rutile TiO2 with 2 Ti replaced by La and 1 oxygen vacancy in a supercell of 16 formula units, energetically preferred among sampled configurations, mechanically free, P1 structure
functional: r2SCAN+rVV10
remark: not checked against measurements; the rutile cell is partly reconstructed; the rutile cell can't hold a distortion that may lower it; another form of the cell is lower in this method
maximum deviation of lanthanum from its ideal crystallographic position: 0.28 Å
maximum deviation of oxygen from its ideal crystallographic position: 0.56 Å